DFT results

PBEsol run on AlInSe2 (Cm) (remark: doubtful: it relaxed to a cell whose proportions differ from the given one's by over 8%) finished: energy of formation = -0.6 eV/atom
vdW-DF3-opt2 run on TiRu5Al4 (P4/mmm) (remark: doubtful: it includes the strain energy of another functional's geometry) finished: energy of formation = -0.7 eV/atom